DFT results

Task: estimate the r²SCAN+rVV10 result for the reaction MoF6 → MoF4* + F* + F* at a full inhibitor layer of (dimethylamino)trimethylsilane (bound by SiMe3(NMe2) → SiC5H14N* + ½ H2; 2.0 per nm²) on clean Mo(110) (1.54 nm² periodic slab model) (remark: other bonds change too; the inhibitors move aside, over an unknown barrier).
Answer: Bader charge of the reacting F atom at the transition state -0.74 e